DFT results

strained cells' stresses (r2SCAN+rVV10) predicts that BaIn₄Se₇ [Pmn2₁] has a longitudinal modulus, as AMSET was given it of 36 GPa.
r2SCAN+rVV10 predicts that MgSc₂Te₄ [C2/m] has a magnetic moment of 0.00 μB/atom.
DFT (r2SCAN) predicts that Cu₃MgSc₂ [P-3m1] has a theoretical band gap of 0.00 eV.
r2SCAN+rVV10 gives Ba₂In₃Mg [Cm] a volume of 32.4 Å³/atom.
r2SCAN+rVV10 gives Nd₃O₃Sb [C2/m] a volume of 20.8 Å³/atom.
BSE on r2SCAN predicts that Ba₂HfS₄ [I4/mmm] (element: S, site: S2) has a depth of the S K edge's first peak under the conduction band by the Bethe-Salpeter equation of -3.8 eV and a linear dichroism of the S K edge of 0.10 Mb.
r2SCAN+rVV10 predicts that NaSr3SbO6 [R-3c] has a magnetic moment of 0.00 μB/atom.
DFT (r2SCAN) gives Co₅GaMn₄ [R-3m] a density of 8.30 g/cm³, an energy above competing phases of 45 meV/atom, a cohesive energy of 4.10 eV/atom and a states at Fermi level of 0.70 per eV per atom.
DFT (r2SCAN) gives Ca₂Pd₃Sb₄(001) surface [I4/mmm] a surface energy of 0.46 J/m2.
r2SCAN+rVV10, with independent particles gives Hf3CBi [Cmcm] a film's extinction coefficient k at 193 nm of 2.17 and a film's refractive index n at 193 nm of 1.98.
r2SCAN+rVV10 predicts that CFC-13(100) surface [Cmc2₁] has an ionization potential of 8.69 eV.
r2SCAN+rVV10 predicts that PPrS [Pnma] has a shear modulus of 50 GPa and a Young's modulus of 124 GPa.
Boltzmann equation in the hybrid HSE06 gives CsGdS₄ [P4/nbm] (temperature: 300) a mean width of the phonons, as a share of their frequency, at 300 K by the Boltzmann equation in HSE06 of 1.80 % and a share of the lattice thermal conductivity that is tunnelling between modes at 300 K by the Boltzmann equation in HSE06 of 5.00 %.
DFT (r2SCAN) predicts that MgO₆Ti₂Zn [R3] has a bulk modulus of 186 GPa.
DFT (r2SCAN) gives Cd₂Hg [I4/mmm] a magnetic moment of 0.00 μB/atom.
r2SCAN+rVV10 gives As₂Ba₂Zn [Ibam] a formation energy of -1.17 eV/atom.
r2SCAN+rVV10 gives Ba₃OP₃Ta [Pnma] a formation energy of -1.71 eV/atom.
DFT (r2SCAN) predicts that Al₂GeTe(101) surface [I-42d] (remark: may be polar) has a surface energy of 0.78 J/m2.
hybrid DFT (HSE06) predicts that In₆O₁₂Te [R-3] has a theoretical least direct gap of 2.87 eV.
DFT (r2SCAN) gives In₂NTi₂ [R-3m] a shear modulus of 57 GPa and a Young's modulus of 145 GPa.
DFT (r2SCAN) predicts that Ba₂O₆TbW(110) surface [Fm-3m] has a surface energy of 1.17 J/m2.
DFT (r2SCAN) gives GaGeHf [Cmcm] a density of 10.05 g/cm³, an energy above competing phases of 19 meV/atom and a states at Fermi level of 0.36 per eV per atom.
r2SCAN+U, with HSE06's ε∞ predicts that CuMg₂O₈V₂ [P2₁/c] has a highest vibration at Γ, with the longitudinal shift of 982 cm⁻¹ and a largest principal refractive index of 2.00.
an independent-particle absorption spectrum (r2SCAN, shifted to HSE06's gap) gives barite-type barium selenate a theoretical height of the onset of absorption above the band gap of 0.58 eV, a birefringence at 589 nm of 0.033 and a refractive index at 589 nm of 1.75.
DFT (r2SCAN) gives ilmenite-type MnO₃Zn (remark: the magnetic order is undecided) a largest atomic moment of 2.53 μB, a magnetisation of 0.72 T and a lead of parallel spins over the best other order of 0.0 meV per magnetic atom.
HSEsol predicts that Ca₂H₄Pd [Pnma] has a volume of 12.0 Å³/atom.
hybrid DFT (HSE06) gives FeAs2S4 [Pnma] a theoretical least direct gap of 1.48 eV and a theoretical band gap with spin-orbit coupling of 1.48 eV.
DFT (r2SCAN) predicts that the (001) surface of InAsO3 [Pnma] has a surface energy of 0.32 J/m2.
DFT (PBEsol) gives HfN₂Y₂ [R-3m] a formation energy of -1.47 eV/atom.
Boltzmann equation in r2SCAN predicts that LaN₂P [C2/c] has a share of the lattice thermal conductivity that is tunnelling between modes at 300 K by the Boltzmann equation in r2SCAN of 3.59 %, a ratio of the best direction's lattice thermal conductivity to the worst's at 300 K by the Boltzmann equation in r2SCAN of 1.47, a lattice thermal conductivity in its worst direction at 300 K by the Boltzmann equation in r2SCAN of 4.21 W/(m K), a mean width of the phonons, as a share of their frequency, at 300 K by the Boltzmann equation in r2SCAN of 2.39 % and a mean lattice thermal conductivity in r2SCAN at 300 K of 4.88 W/(m K).
Boltzmann equation in r2SCAN, with Ge's mass set to 300 gives AlGeO₃ [P-31m] (temperature: 300, mass of: Ge, mass: 300.0) a mean lattice thermal conductivity at 300 K by the Boltzmann equation in r2SCAN, with one element's mass changed of 32.54 W/(m K), a lattice thermal conductivity in its best direction at 300 K by the Boltzmann equation in r2SCAN, with one element's mass changed of 35.03 W/(m K), a lattice thermal conductivity in its worst direction at 300 K by the Boltzmann equation in r2SCAN, with one element's mass changed of 27.57 W/(m K), a ratio of the best direction's lattice thermal conductivity to the worst's at 300 K by the Boltzmann equation in r2SCAN, with one element's mass changed of 1.27, a mean lattice thermal conductivity with one isotope of each element at 300 K by the Boltzmann equation in r2SCAN, with one element's mass changed of 35.93 W/(m K) and a mean width of the phonons, as a share of their frequency, at 300 K by the Boltzmann equation in r2SCAN, with one element's mass changed of 0.71 %.
r2SCAN with the coupling to phonons gives CaSrZn₂ [Pmc2₁] a Sommerfeld coefficient γ in r2SCAN, with any correction for spin-orbit coupling of 9.25 mJ/(mol K²).